Simulation summary

Calculations on the (010) surface of Ca3MgTe4 (Cmmm) (ending in Ca2Te2 over CaMgTe2, from the bulk band edges) with HSE06 yield an ionization energy of 4.6 eV.

Calculations on Zr2O(AsO4)2(100) surface (C2/m, no. 12) (ZrO3-terminated, with O beneath) with r2SCAN yield a filled surface states above valence top of 0.37 eV and a tensile surface stress averaged over directions of 1.0 N/m.